Simulation summary

Calculations on Y4SnGeN in No. 63 with DFT-r2SCAN yield a mean Bader charge (Y) of 1.64 e, a mean Bader charge (Sn) of -2.26 e, a mean Bader charge (Ge) of -2.27 e and a mean Bader charge (N) of -2.02 e.

Calculations on La8AuAs3Te4 in No. 166 with r2SCAN+rVV10 yield a mean Bader charge (La) of 1.58 e, a mean Bader charge (Au) of -1.81 e, a mean Bader charge (As) of -1.80 e and a mean Bader charge (Te) of -1.36 e.

Calculations on Ca2Pt2Si3 in No. 63 with DFT-r2SCAN yield a mean Bader charge (Ca) of 1.37 e, a mean Bader charge (Pt) of -1.22 e and a mean Bader charge (Si) of -0.10 e.

With DFT-r2SCAN, we obtain for Zn8Ga6Al in R-3 a mean Bader charge (Zn) of -0.08 e, a mean Bader charge (Ga) of -0.05 e and a mean Bader charge (Al) of 0.93 e.